Computed values

1. Ba4Zr2SnPbO12 in I4/mmm: DFT (PBEsol) ΔE_mix vs. P4/mmm Ba2ZrSnO6 and P4/mmm Ba2ZrPbO6 -1.399 meV per atom